Computed values

CH2CHCCH adsorbed on Ir(211) / rev-vdW-DF2 / shortest C-Ir distance (adsorbate C, surface Ir) 2.05 angstrom / length of the C–H bond in the adsorbed state 1.10 angstrom / d_max(C-C) within the adsorbate 1.49 angstrom